According to r2SCAN, the point defect B_{Hf} in monoclinic HfO2 in P21/c, No. 14 (lowest-energy configuration for each charge state) (remark: not checked against measurements) has an ε(0/-1) − E_v of 0.20 eV, a linear pressure coefficient of ε(0/-1) − E_VBM of 6 meV/GPa and a d[E_C − ε(0/-1)]/dP of -1 meV/GPa.
At the r2SCAN+rVV10 level, the etch step (*O)SiF3 + CH3F(g) → *OCH3 + SiF4(g) (CH3F breaking the last Si-O back bond; once the site has reacted with 2 HF) on single-silanol-terminated (101) surface of α-cristobalite SiO2 with a hydroxyl density of 4.9 nm⁻² (in-plane cell area of 1.63 nm²) shows a ΔE_ZPE of adsorption into the pre-reaction state of 0.04 eV and a vibrational zero-point energy of the separated products relative to that of the separated reactants of 0.03 eV.